formula, symmetry, case, functional, remark, result
antiferrodistortive strontium titanate, -, "aluminum replacing titanium next to a hydrogen interstitial, charge 0, C1 but nearly Cs symmetry, local vibrational mode: the highest of 3, mainly a stretch of O-H", RPBE at r²SCAN's lattice, the perfect host has unstable modes in r2SCAN, harmonic wavenumber ν̃ 3459 1/cm
V substituting for Ru in amorphous Ru46W28N26, -, averaged over the different sites, r²SCAN, not checked against measurements; a learned potential made the glass; only 2 sites gave a value, energy of substitution with V and Ru chemical potentials taken from the bulk elements -1.40 eV
the reaction Si3H8* → SiH3SiH2* + SiH3* on Si-terminated NbSi2(10-12) precovered with 9.1 Cl per nm², -, 1.53 nm² cell, rev-vdW-DF2, "this method missed its lab check on clean surfaces' barriers; the surface itself rearranges; an adsorbed state may be short-lived; it may split as it lands; the layer has a lower arrangement that the search missed; the layer rearranges into a higher form than its reference, and a lower one may exist; the search may have missed a lower arrangement of the layer; may include a further rebuilding of the surface; getting through the layer probably has a higher barrier; only an estimate, as no saddle converged", activation energy from the adsorbed reactant 1.53 eV
chlorinated monoclinic HfO2(-111) surface at a Cl coverage of 9.2 nm⁻², -, "reaction Hf* + 4 Cl* + 2 CF3COOH(g) → Hf vacancy + HfCl2(CF3COO)2(g) + 2 HCl(g) at a top Hf atom (originally bonded to 4 O and 3 Cl), 1.31 nm² supercell", ωB97M-V//r²SCAN+rVV10, r2SCAN+rVV10 missed its lab check on which materials etch; includes the strain of a crowded layer; may include a rearrangement of the surface, overall reaction energy per removed atom 1.79 eV
"Ge(100)-p(2×2) (clean, buckled dimers)", -, "surface Ge atom (bonded to 3 Ge, and to Al of the adsorbate; 0.2 Å below the adsorbate-free surface's top heavy atom; one of 2 alike) beside the adsorbed product of the step AlMe3 → AlMe2* + Me*, θ = 0.78 nm⁻²", HSE06 ΔSCF on r²SCAN+rVV10 geometries, "its lab check passed, but had no case like this; a 3p hole stands in for the 3d one; the product may have lower forms", "Ge 3d5/2 binding energy (referenced to the vacuum level of the adsorbate-free surface, calibrated to one measured line) 33.26 eV; binding energy offset of the germanium 3d5/2 photoemission peak from the substrate's own peak -0.57 eV"
amorphous In-Ga-Zn-O (In:Ga:Zn = 2:1:3), -, "O atom (of a hydroxyl; neighbours Zn at 2.10 Å (which has 4 O), In at 2.24 Å (6 O), In at 2.30 Å (6 O); H at 0.984 Å; 0.98 Å from the defect) at interstitial H (charge +1; as a hydroxyl; nearest metals Zn at 2.4 Å, Zn at 2.4 Å, In at 2.5 Å, In at 2.6 Å and In at 2.7 Å), 1 eV broadening applied, energy calibrant: measured ZnO peak", LAK with a full core hole on r²SCAN geometries, such values missed their lab check; a learned potential made the glass, photon energy at which the O K-edge absorption cross section first reaches 0.25 Mb 533.66 eV; intensity-weighted mean energy of the O K-edge absorption (528–548 eV) 539.20 eV; O K-edge XAS peak position (1st of 2 peaks) 536.6 eV; energy of the 2nd of 2 maxima in the oxygen K-edge X-ray absorption spectrum 538.1 eV
RuAl(110) with 6.0 Cl per nm² on its terrace, -, "etch step *RuCl3 + *Cl → RuCl4(g) (the Ru is an adatom, and takes Cl from the terrace), 1.00 nm² supercell", RPBE//r²SCAN+rVV10, not checked against measurements; its electronic state is in doubt; r2SCAN+rVV10's magnetism here may be an artefact; the saddle may be that of another motion, ΔE‡ 0.35 eV; reverse reaction barrier with the products still adsorbed -0.01 eV
a single Fe adatom at a close-packed step of Ir(100), -, -, transition-state theory on r²SCAN+rVV10, "this method missed its lab check on barriers; the prefactor is assumed, and may be tenfold off", "exchange-mediated step-descent rate per path, 25 °C 3.6e-16 s⁻¹; exchange-mediated step-descent rate per path, 100 °C 1.6e-10 s⁻¹; exchange-mediated step-descent rate per path, 250 °C 0.00043 s⁻¹; exchange-mediated step-descent rate per path, 400 °C 1.6 s⁻¹"
hydroxylated bixbyite In2O3(111) (3.4 bridging OH nm⁻²), -, "reaction OH* + MeOH → OMe* + H2O (surface group's replacement), 1.78 nm² supercell", transition-state theory on HSE06-D3(BJ)//r²SCAN+rVV10, not checked against measurements; the barrier may be largely the molecule's release from another site; the products lie above the transition state, "base-10 logarithm of the rate constant (s⁻¹) at 100 °C, with the adsorbed state as the initial state 6.3; base-10 logarithm of the rate constant (s⁻¹) at 200 °C, with the adsorbed state as the initial state 7.6; base-10 logarithm of the rate constant (s⁻¹) at 300 °C, with the adsorbed state as the initial state 8.5; base-10 logarithm of the rate constant (s⁻¹) at 400 °C, with the adsorbed state as the initial state 9.2"
amorphous In-Ga-Zn-O (In:Ga:Zn = 1:1:2), -, O vacancy holding one H (charge 0; with one electron trapped on metals), LAK on r²SCAN geometries, not checked against measurements; a learned potential made the glass; such forms are almost never the stable ones; some sites may ionize in a larger cell; some sites have a separate and much higher structure than the next lower charge's, "square root of the second central moment of the full In, Ga and H EPR hyperfine pattern (mean over 22 sites) 286.4 mT; minimum standard deviation of the full EPR spectrum due to In, Ga and H hyperfine coupling among 22 sites 16.0 mT; greatest overall electron spin resonance rms line width due to In, Ga and H hyperfine structure among 22 sites 640.2 mT; site-to-site scatter (1σ, 22 sites) in the standard deviation of the entire EPR pattern arising from In, Ga and H hyperfine interactions 216.8 mT"
CuInP2S6-type monolayer of CuGaP2S6 in its polar form, -, "dipole-up polar phase, field D/ε0 applied out of plane, upward positive, no ionic relaxation", r²SCAN+rVV10, not checked against measurements, out-of-plane electronic polarisability per unit area over ε_0 (gradient of the potential step against field) 5.03 Å
amorphous In-Ga-Zn-O (In:Ga:Zn = 5:1:6), -, "Zn atom (bonded to 4 O at 1.94 to 2.05 Å), non-defective cell, melt-quench realization 7", HSE06 on r²SCAN geometries, such values missed their lab check; a learned potential made the glass, ⁶⁷Zn C_Q 29.9 MHz
atomic Si on the ferromagnetic Ni(111) surface, -, "2.1 Si atoms/nm², most stable site", r²SCAN+rVV10 on rescaled rev-vdW-DF2 geometries, the same calculation in rev-vdW-DF2 missed its lab check on pure metals, "E_ads(Si) with μ_Si from bulk Si, negative if exothermic -0.43 eV"
β-Si3N4(0001) with NH2 and NH coverages of 6.0 and 6.0 nm⁻², -, "band of the antisymmetric N-H stretch of NH2 bonded to Si (one mode per cell) at the reacting site after the step N-H* + HfBr4 → N-HfBr3* + HBr, 1.5 nm² surface cell", GGA-PBEsol, "not checked against measurements; the product may have lower forms; rough, from few k-points", "I_IR per cell (in-plane, x + y) 46 km/mol"
elementary step cyclo[CCCHCHCH]* → cyclo[CCCCHCH]* + H* on the Si/Ti-terminated Ti5Si3(0001) surface, -, -, harmonic transition-state theory on RPBE//rev-vdW-DF2, the program warned about an electronic state, "log10 of the rate constant of the forward reaction in s⁻¹ at 200 °C -0.9; log10 of the rate constant of the forward reaction in s⁻¹ at 300 °C 1.6; log10 of the rate constant of the forward reaction in s⁻¹ at 400 °C 3.3; common logarithm of the rate constant of the back reaction in s⁻¹ per site, at 300 °C and unit coverages -5.9"
amorphous In-Ga-Zn-O (In:Ga:Zn = 2:1:1), -, "O atom (neighbours Zn at 2.05 Å (which has 4 O), In at 2.16 Å (5 O), In at 2.16 Å (5 O), In at 2.38 Å (6 O); 2.57 Å from the defect) at an O vacancy holding one H (charge -1; as H on metal; the missing O was bonded to 1 Ga and 2 Zn; nearest metals Zn at 1.6 Å, Ga at 1.6 Å, Zn at 2.6 Å, Zn at 2.7 Å and Zn at 3.4 Å)", LAK on r²SCAN geometries, "such values missed their lab check; a learned potential made the glass; it may ionize in a larger cell; metals trap two of the electrons, and in HSE06 such forms are almost never as stable as charge +1", C_Q (e²qQ/h) of ¹⁷O -1.05 MHz; η (EFG) 0.55
Al_Si near the SiO2/Al0.25Ga0.75N polar-face interfaces, -, "1.7 Å into the a-SiO2 layer from interface 1 with the (0001) metal face of Al0.25Ga0.75N, bonded to 4 O", TASK, one site in one model; shallow levels aren't counted, equilibrium charge state with E_F = E_VBM of Al0.25Ga0.75N 0.00 e; stable charge state at the CBM of Al0.25Ga0.75N -1 e
amorphous indium gallium oxide with an atomic In:Ga ratio of 1:1, -, "O atom (neighbours Ga at 1.91 Å (which has 5 O), In at 2.08 Å (5 O), In at 2.13 Å (5 O)), quenched sample no. 5, free of defects, convolved with a 1 eV broadening function, energies calibrated on the observed peak of ZnO", r²SCAN with half a core hole, such values missed their lab check; a learned potential made the glass, photon energy at which the O K-edge absorption cross section first reaches 0.25 Mb 531.41 eV; intensity-weighted mean energy of the O K-edge absorption (528–548 eV) 538.84 eV; O K-edge XAS peak position (1st of 3 peaks) 533.0 eV; energy of the 2nd of 3 maxima in the oxygen K-edge X-ray absorption spectrum 535.6 eV; O K-edge absorption peak energy (3rd of 3 peaks) 540.9 eV
Ru(10-10) + 13.1 S/nm² (adsorbed on the bare surface), -, "reaction H2S(g) → S(surface) + H2(g), 0.92 nm² supercell", rev-vdW-DF2//r²SCAN+rVV10, "r2SCAN+rVV10 missed its lab check; a rebuilt layer, which a real surface needn't reach; r2SCAN+rVV10's magnetism here may be an artefact", mean energy of reaction for building up this coverage from zero -1.63 eV
am-Al2O3 with a surface OH concentration of 7.2 per nm², -, "adsorbed product of the step O-H* + InMe3 → O-InMe2* + CH4, θ = 0.90 nm⁻²", r²SCAN on r²SCAN+rVV10 geometries, "one small patch, and a learned potential made the glass; the surface is metastable, as it has a lower form; the product may have lower forms", vacuum-level shift upon adsorption (vs. the adsorbate-free surface) -0.45 eV
the reaction AlCpI* → AlI* + (Cp)* on Al-terminated Ni2Al3(10-11), -, -, r²SCAN+rVV10//rev-vdW-DF2, "the same calculation in rev-vdW-DF2 missed its lab check; the barrier may be far too high, as the top wasn't joined to the reactant; no saddle, as the path falls straight to the products", proposed-path barrier height above the adsorbed initial state 0.26 eV
cleavage by aqueous HCl of the Zr–N bond in a Zr(OH)3-NHZr(OH)3 cluster modeling the oxidized surface of zirconium nitride, -, "reactants plus 3 explicit H2O, preformed etchant complex conc. 1 M, incoming group attaches to the metal first", LC-ωPBE-D3(BJ)/SMD//B3LYP-D4, "this method missed its lab check; includes the metal's uptake of water; the metal may hold too few waters; forms with a further bridge, which can be much lower, were left out", Gibbs free energy of TS2 (Zr–N bond cleavage) relative to the separated reactants at 25 °C -138.3 kJ/mol
"orthorhombic MgZnO2 (Pmc2₁) doped with Ge at 3.12% of the Zn sites, i.e. 6.6×10²⁰ Ge per cm³", -, "ordered alloy, periodic neutral dopants, undoped r2SCAN lattice, site symmetry m, no SOC", r²SCAN, "not checked against measurements; another form is close in energy, and other methods may prefer it", "calculated lowest in-gap impurity band centre, E − E_VBM 0.09 eV; calculated E_IB,bottom − E_V for the lowest impurity band in the gap 0.02 eV; calculated top of the lowest impurity band in the band gap, measured from the valence band maximum 0.13 eV; electron filling of the lowest impurity band in the bandgap 100 %; fraction on Ge of the lowest impurity band in the gap 3 %; localization on the atoms neighbouring Ge of the lowest in-gap impurity band 14 %"
the reaction Rh(EtCp)(chd)* → Rh(chd)* + (EtCp)* on Rh(100), -, "chd: 1,3-cyclohexadiene", RPBE//rev-vdW-DF2, "the path may rise further; only an estimate, as no saddle converged; the reactant is unbound in this method, so this means little", activation energy from the adsorbed reactant 0.23 eV
amorphous In-Ga-Zn-O (In:Ga:Zn = 3:2:1), -, "O atom (bonded to 2 In and 1 Ga; 2.75 Å from the defect) at an O vacancy (charge +2; the missing O was bonded to 1 In and 2 Ga; nearest metals Ga at 1.7 Å, In at 2.4 Å, Ga at 2.9 Å, Ga at 3.0 Å and In at 3.4 Å)", HSE06 on r²SCAN geometries, "such values missed their lab check; a learned potential made the glass; includes a lasting rearrangement of the glass; the sign means little, as η is near 1", C_Q (e²qQ/h) of ¹⁷O 3.17 MHz
amorphous In-Zn oxide (In:Zn = 1:5), -, "O atom (neighbours Zn at 1.93 Å (which has 4 O), Zn at 1.97 Å (4 O), Zn at 2.03 Å (4 O), In at 2.14 Å (5 O); 2.63 Å from the defect) at interstitial H (charge -1; as H on metal; nearest metals In at 1.8 Å, Zn at 1.8 Å, Zn at 2.8 Å, Zn at 2.9 Å and Zn at 3.0 Å)", LAK ΔSCF on r²SCAN geometries, "not checked against measurements; a learned potential made the glass; usually not the lowest form at this charge; without the cell's charged background, about 0.2 eV higher per unit of positive charge", core-electron binding energy shift ΔCEBE of O 1s from the O mean in the defect-free film -0.22 eV
orthorhombic lead zirconate, Pbam, "erbium replacing lead, on the 4h site with 8 O neighbours at a mean 2.73 Å, elemental reservoirs", r²SCAN with HSE06 band edges, the guest's 4f shell is frozen; not checked against measurements, formation energy with the Fermi level at midgap -5.56 eV; favoured charge state with the Fermi energy at the middle of the band gap 1 e
amorphous In-Ga-Zn-O (In:Ga:Zn = 1:2:1), -, "O atom (bonded to 1 In and 3 Zn; 3.48 Å from the defect) at an O vacancy (charge +2; the missing O was bonded to 1 In, 1 Ga and 1 Zn; nearest metals Zn at 2.5 Å, In at 2.8 Å, Ga at 2.9 Å, Ga at 3.2 Å and Zn at 3.3 Å)", r²SCAN, such values missed their lab check; a learned potential made the glass, C_Q (e²qQ/h) of ¹⁷O 3.30 MHz; η (EFG) 0.50
CH3C(O)CHC(CH2)O/NiAl(100) (Al-terminated), -, -, RPBE//rev-vdW-DF2, the same calculation in rev-vdW-DF2 missed its lab check, "formation energy relative to CH4(g), H2O(g) and H2(g) 3.78 eV"
intermediate of the gas-phase ligand exchange Ir(Me-amd)(CO)2 + SiH3N(CH3)2 → Ir(N(CH3)2)(CO)2 + SiH3N(C(CH3)(NCH3))(CH3), -, "singlet, with both the old and the new bonds; Me-amd: N,N'-dimethylacetamidinate", ωB97X-D3(BJ), -, Ir–N distance (bond broken in the reaction) 2.09 Å; Ir-N MBO (bond broken on reaction) 0.45; Si–N distance (bond broken in the reaction) 2.00 Å; Si-N MBO (bond broken on reaction) 0.62; separation of the iridium and nitrogen atoms between which the reaction forms a bond 2.11 Å; iridium-nitrogen bond order from Mayer analysis for the bond that the reaction forms 0.44
bare Cu(111) slab, -, "adsorbed product of the step MoF6 → MoF5* + F*, θ = 1.14 nm⁻²", r²SCAN on r²SCAN+rVV10 geometries, may be in another magnetic state; the product may have lower forms, electron work function (EWF) with adsorbate 5.66 eV
single B atom inserted into amorphous WN, -, "mean of per-cell values, not corrected for tunneling", r²SCAN + harmonic transition-state theory, "not checked against measurements; a most stable site has a host atom moved to another place, and a lower one may have been missed; one hop may have a higher saddle; an unconverged hop may be higher; for H in metallic glasses such barriers are mostly above the measured ones; a learned potential made the glass; may be off by several orders of magnitude", log₁₀ D (D in m²/s) at 25 °C -61.7; log₁₀ D (D in m²/s) at 100 °C -50.6; log₁₀ D (D in m²/s) at 400 °C -31.0